Simulation summary

zinc-blende AlP (F4̄3m), vacant Al lattice site, charge state -3 by DFT-r2SCAN (remark: a lower structure may have been missed; this charge state may not be the stable one) => distance from the vacant site to P (the 4 nearest P) 2.23 Å